Computed values

With DFT-HSE06, we obtain for Sb<sub>2</sub>(PO<sub>4</sub>)<sub>2</sub>(P<sub>2</sub>O<sub>7</sub>) (P-3) a calculated electronic band gap of 3.54 eV. Calculations on LiSrCaMg2ScN4 (P21/m) with DFT-r2SCAN yield an incompressibility of 99 GPa. Calculations on NiCu<sub>5</sub>Ge<sub>2</sub> (P4/mmm) with DFT-r2SCAN yield a formation energy of 0.00 eV atom⁻¹. Calculations on KZr<sub>2</sub>Se<sub>4</sub> (P2<sub>1</sub>/m) with r2SCAN+rVV10 yield a formation energy of -1.64 eV atom⁻¹. With r2SCAN+U, we obtain for CdNi<sub>4</sub>O<sub>5</sub> (P4/nmm) a volume of 10.1 A^3/atom. Calculations on the (0001) surface plane of Ga<sub>2</sub>AlS<sub>4</sub> (P6<sub>3</sub>/mmc) with band alignment in G0W0 (on r2SCAN's bands) yield an E<sub>vac</sub> − E<sub>VBM</sub> at the G0W0 level of 8.69 eV and a G0W0 electron affinity of the most stable surface of 5.82 eV. With r2SCAN+rVV10, we obtain for ordered Ga<sub>0.5</sub>Al<sub>0.5</sub>Te (P6<sub>3</sub>mc) a calculated electronic band gap of 1.01 eV. Calculations on Mn5Ge2Si (Cmcm) with r2SCAN, with faces that a learned potential relaxed and DFT didn't yield a nanoparticle formation energy ΔE<sub>f</sub> at a size of 5 nm, using slab models relaxed only with a machine-learned interatomic potential of -0.072 eV atom⁻¹. With DFT-r2SCAN, we obtain for PdSiO<sub>3</sub> (R-3) a magnetic moment of 0.00 Bohr magnetons per atom. Calculations on MnHf3Ti7WO24 (P1) with DFT-r2SCAN yield a formation energy of -3.24 eV atom⁻¹. Calculations on Cu<sub>2</sub>V<sub>4</sub>O<sub>11</sub> (C2/m) (element: Cu, temperature: 600, vacancies: 4) with PET-MAD corrected by r2SCAN+U, by classical dynamics (remark: perhaps an upper limit) yield a log₁₀ D*(Cu) (value or upper bound, 600 K, 4% Cu vacancies, MD with a DFT-corrected MLIP) of -6.47 cm²/s. With DFT-r2SCAN, we obtain for LiMnP<sub>3</sub>O<sub>9</sub> (P2<sub>1</sub>2<sub>1</sub>2<sub>1</sub>) (remark: the magnetic order is undecided) a magnetic moment of 0.00 Bohr magnetons per atom.